Computed values

ZrV₂WN₂ (Pmma, #51) by MACE-MPA-0 (machine-learned potential) => cell volume per atom 12.0 Å^3/atom